Ni2(TeO3)Cl2 (P21/m) was studied in r2SCAN+U+rVV10, where its bulk modulus equals 57 GPa. Mg3AlMo4N8 (P63/mmc) was studied in DFT-r2SCAN, where its volume equals 9.5 Å³ per atom. S_i in Gd2Si2O7 (P21/c) was studied in DFT-r2SCAN, where its binding energy of one added S atom equals -3.26 eV, its volume that one added S atom takes up equals 24.4 Å³ and its change of the cell's net moment with one S atom added equals 0.00 μB. Within r2SCAN+rVV10, Sc3MgO (Pm-3m) is found to have a volume of 17.8 Å³ per atom. ordered CaTe0.25S0.75 (Pm-3m) was studied in DFT-r2SCAN, where its volume equals 25.6 Å³ per atom. GaSe2 (Fdd2) was studied in DFT-r2SCAN, where its magnetic moment equals 0.00 μB per atom. MgPd7Si2 (I4/mmm) was studied in DFT-r2SCAN, where its volume equals 15.2 Å³ per atom. Within r2SCAN+rVV10, neutral Va_Se in ordered CdSe0.2S0.8 (Cmc21) is found to have a change of the net moment by a vacancy of 0.00 μB. Within DFT-HSE06, half-Heusler LiMgP (F-43m) is found to have a volume of 17.8 Å³ per atom. Cs2AgTaSe4 (Fddd) was studied in DFT-r2SCAN, where its magnetic moment equals 0.00 μB per atom. Within RPBE, the (110) surface plane of Ti2NbPd (Fm-3m) (slab: large) is found to have an adsorption energy of H by RPBE of -0.85 eV, an adsorption energy of N by RPBE of -2.15 eV and an adsorption energy of H less that of N by RPBE of 1.304 eV. KNaGdTaO5 (P4/nmm) was studied in DFT-r2SCAN (remark: the magnetic order is undecided), where its largest atomic moment equals 6.90 μB, its magnetisation equals 0.62 T and its lead of parallel spins over the best other order equals 0.0 meV per magnetic atom.